transition-state theory on r2SCAN+rVV10 run on amorphous SiO2 surface with an OH density of 4.1 nm⁻², methoxo(methyl)bis(methylcyclopentadienyl)hafnium adsorbed on a full inhibitor layer of bis(dimethylamino)dimethylsilane (bound by SiMe2(NMe2)2 + H* → SiC4H12N* + C2H7N; 2.1 per nm²), 1.45 nm² surface unit cell (remark: not checked against measurements; one patch of a glass that a learned potential made; the slab has a lower form; with estimated vibrations) finished: activation energy for molecular desorption from the Arrhenius equation at 250 °C = 0.80 eV, lg(A/s⁻¹) for desorption of the undissociated molecule, T = 250 °C = 18.8, log10 of the first-order rate constant for molecular desorption in s⁻¹ at 150 °C = 9.2, log10 of the first-order rate constant for molecular desorption in s⁻¹ at 250 °C = 11.0, log10 of the first-order rate constant for molecular desorption in s⁻¹ at 350 °C = 12.3
r2SCAN meta-GGA run on interstitial O in amorphous In-Ga-Zn oxide (In:Ga:Zn = 10:1:1), at a site where it rests at charge 0 as a peroxide ion, with O bonded to In at 2.13 Å, In at 2.20 Å, and O bonded to In at 2.14 Å, In at 2.29 Å, In at 2.47 Å, Fermi level at the conduction band minimum, against ½O2 (remark: a learned potential made the glass; not checked against measurements, and a related check on crystals missed; one site in one model) finished: charged-state formation energy (q = 0) = 0.93 eV, charged-state formation energy (q = -2) = -0.43 eV
DD-RSH-CAM run on cubic In4AsP3 (P-43m, No. 215), substitutional hydrogen impurity at the phosphorus site (H_P), ordered phase of the alloy finished: maximum stable charge state, q_max = 2 e, lower end of the stable charge-state range = 0.00 e
r2SCAN meta-GGA run on In-Ga-O in the amorphous phase (In:Ga at. ratio 2:1), Ga atom (bonded to 5 O; 3.85 Å from the defect) at interstitial H (charge +1; as a hydroxyl; nearest metals In at 2.5 Å, In at 2.6 Å, Ga at 2.6 Å, In at 2.6 Å and In at 2.7 Å) (remark: such values missed their lab check; a learned potential made the glass) finished: ⁷¹Ga NMR quadrupolar coupling parameter C_Q = -8.0 MHz, EFG asymmetry parameter η = 0.54